First-principles data

* Bi2 Se1 Te2 in R$\bar{3}$m, #166, 2D sheet, 1-layer slab: HSE06@PBE electron affinity 4.3 eV
* lanthanum hexaboride in Pm$\bar{3}$m, #221, (111) slab, thickness t = 4.8 Å: r²SCAN ionization energy 4.1 eV
* scandium orthoaluminate perovskite in Pnma, #62: PBEsol formation energy -3.4 eV/atom
* LiH in Fm-3m, Co substituting for Li, 1 in 27: PBE net spin moment of the cell 2 μB, largest spin moment on one atom 1.485 μB